{"compound": "Ca2AgGa2", "space_group": "C2/m, monoclinic", "method": "r²SCAN", "absorption of a small sphere in water (400 to 700 nm) [μm²/μm³]": 25, "absorption of a small sphere in water (700 to 1350 nm) [μm²/μm³]": 6.3}
{"compound": "BaInSi", "space_group": "Imma, orthorhombic", "method": "r²SCAN", "absorption of a small sphere in water (400 to 700 nm) [μm²/μm³]": 17, "absorption of a small sphere in water (700 to 1350 nm) [μm²/μm³]": 8.9}
{"compound": "Mn4Co3Rh", "space_group": "I4/mmm", "method": "r²SCAN", "absorption of a small sphere in water (400 to 700 nm) [μm²/μm³]": 9.6, "absorption of a small sphere in water (700 to 1350 nm) [μm²/μm³]": 8.1}
{"compound": "Fe3RhO", "space_group": "Pm-3m, cubic", "method": "r²SCAN", "absorption of a small sphere in water (400 to 700 nm) [μm²/μm³]": 13, "absorption of a small sphere in water (700 to 1350 nm) [μm²/μm³]": 5.0}
{"compound": "Ti2In2C", "space_group": "R-3m", "method": "r²SCAN", "absorption of a small sphere in water (400 to 700 nm) [μm²/μm³]": 12, "absorption of a small sphere in water (700 to 1350 nm) [μm²/μm³]": 4.3}
{"compound": "Ti2Zn2Ga", "space_group": "Cmmm, orthorhombic", "method": "r²SCAN", "absorption of a small sphere in water (400 to 700 nm) [μm²/μm³]": 16, "absorption of a small sphere in water (700 to 1350 nm) [μm²/μm³]": 4.7}
{"compound": "CaNi2P4", "space_group": "I4/mmm, tetragonal", "method": "r²SCAN", "absorption of a small sphere in water (400 to 700 nm) [μm²/μm³]": 15, "absorption of a small sphere in water (700 to 1350 nm) [μm²/μm³]": 7.5}
{"compound": "YTiRu2", "space_group": "P4/mmm", "method": "r²SCAN", "absorption of a small sphere in water (400 to 700 nm) [μm²/μm³]": 9.8, "absorption of a small sphere in water (700 to 1350 nm) [μm²/μm³]": 5.7}
{"compound": "BaRuSnP", "space_group": "P4/nmm, tetragonal", "method": "r2SCAN+rVV10", "absorption of a small sphere in water (400 to 700 nm) [μm²/μm³]": 21, "absorption of a small sphere in water (700 to 1350 nm) [μm²/μm³]": 6.8}
{"compound": "La3Ir2PtZn3", "space_group": "P-62m, hexagonal", "method": "r²SCAN", "absorption of a small sphere in water (400 to 700 nm) [μm²/μm³]": 16, "absorption of a small sphere in water (700 to 1350 nm) [μm²/μm³]": 4.5}
{"compound": "Mg2NiRuGe2", "space_group": "Ibam, orthorhombic", "method": "r²SCAN", "absorption of a small sphere in water (400 to 700 nm) [μm²/μm³]": 19, "absorption of a small sphere in water (700 to 1350 nm) [μm²/μm³]": 6.4}
{"compound": "Rh2CdIn", "space_group": "Fm-3m, cubic", "method": "r²SCAN", "absorption of a small sphere in water (400 to 700 nm) [μm²/μm³]": 20, "absorption of a small sphere in water (700 to 1350 nm) [μm²/μm³]": 6.3}